Simulation summary

When Al on Si's site next to Pt on Si's site in diamond cubic Si (space group Fd-3m) (charge 0, spin 1/2, about C1 symmetry, nucleus: Si with 1 Pt at 2.34 Å and 3 Si at 2.34 to 2.39 Å, 4.02 Å from the atom with the most spin) is calculated with HSE06, the net spin on the atom (in its Voronoi cell) is 0.085 electrons, the net s spin on the atom (in its PAW sphere) is 0.003 electrons, the net p spin on the atom (in its PAW sphere) is 0.025 electrons and the net d spin on the atom (in its PAW sphere) is 0.004 electrons.